Simulation summary

We ran HISS on an N vacancy plus S close to the interface between SiO2 and a polar face of GaN (distance from interface 1 1.3 Å, within GaN, (0001) Ga-face in contact with SiO2) (remark: one site in one model; shallow levels aren't counted; the defect moves or rebonds away from this site) and found that its thermodynamically stable charge state for EF at the GaN valence band maximum is 1 e and its stable defect charge state at EF = EC of GaN is -1 e.